Computed values

[LDA] VTiO4 in #119: largest spin moment on one atom = 1.036 μB
[r²SCAN] LiNbO3-type FeGaO3 (remark: not the ground state): largest spin moment on one atom = 4.147 μB [experimental value: FeGaO3 (Pc2_1n, Pna21): ordered moment 4.5 μB (for Fe, Fe2 site)]
[PBE+U] MnRuSr4O8 in #65: largest spin moment on one atom = 3.810 μB
[r²SCAN] FeAgLiO2 in #15: largest spin moment on one atom = 3.620 μB
[PBE] CrPbP in P21/c: largest spin moment on one atom = 2.210 μB
[r²SCAN] FeLi3Cs2O4 in #72: largest spin moment on one atom = 3.900 μB
[PBEsol] V2Se5 in #65: largest spin moment on one atom = 0.643 μB, energy relative to the I4/mmm structure = -130.3 meV/atom
[PBE+U] W3Cr2Ba6O18 in #166: largest spin moment on one atom = 2.890 μB
[RPBE] Co3TaLi4O8 in #166, under uniaxial strain of -1.5% in the [0001] direction: largest spin moment on one atom = 2.678 μB
[PBE] Fe3Cr8Ge3Si2 in #221: largest spin moment on one atom = 2.510 μB
[r²SCAN] CoAg4O3 in #9: largest spin moment on one atom = 2.560 μB
[PBEsol] NbCrPbSrO6 in #216, (001) in-plane biaxial strain of -2.25%: largest spin moment on one atom = 2.510 μB
[r²SCAN] Cr2Sc2Rb2O7 in #164: largest spin moment on one atom = 2.410 μB
[PBE+U] Mn2CrTlO6 in #14: largest spin moment on one atom = 3.920 μB
[r²SCAN] YCrO3 in Pm-3m (remark: not the ground state): largest spin moment on one atom = 2.677 μB [experimental value: YCrO3 (orthorhombic perovskite, Pnma): ordered moment 3 μB (for Cr, neutron diffraction)]
[PBE+U] Na3Mn2Ag2O6 in P-31m: largest spin moment on one atom = 3.790 μB